Simulation summary

When Cs2TiSe3 (Cmcm) (+2% biaxial strain in the (010) plane, other dimensions held) is calculated with RS-DDH, the calculated band-gap energy is 2.5 eV.
When lithium copper indium telluride (LiCuIn$_2$Te$_4$) (I-42m) is calculated with SCAN, the calculated band-gap energy is 0.6 eV.
When Mg$_4$PdAl intermetallic (I422) is calculated with HSE12s+SOC, the calculated band-gap energy is 0.0 eV.
When cesium lanthanum scandium sulfide (Cs$_3$LaSc$_2$S$_6$) (Cm) is calculated with WC, the calculated band-gap energy is 2.0 eV.
When lithium mercury aluminum selenide (LiHg$_2$AlSe$_4$) (I-4) (ε$_{biax}$ = +1% in the (110) plane) is calculated with LC-ωPBE+SOC, the calculated band-gap energy is 6.1 eV.
When strontium nitride (Sr$_3$N$_2$) (C2/m) is calculated with HSE06, the calculated band-gap energy is 1.6 eV.
We ran HSE06 on Li3Sb (Fm-3m) (+3% biaxial strain in the (001) plane) and found that its calculated band-gap energy is 1.0 eV. As measured, unstrained Li3Sb (β, Fm-3m) has a band gap of 1.25 eV.
We ran PBE0 on Mg$_2$Zn$_4$Se$_3$Te$_3$ (P3m1) (using the Cd$_2$Zn$_4$Se$_3$Te$_3$ cell parameters) and found that its calculated band-gap energy is 2.2 eV.